First-principles data

At the r2SCAN-L level, BeCdHgTe3 (Cm) (remark: doubtful: it includes the strain energy of another functional's geometry) shows an E_form of -0.33 eV per atom. According to HSE06 hybrid DFT, AuC2Rb (P4/mmm, tetragonal) has an E_form of 0.15 eV per atom.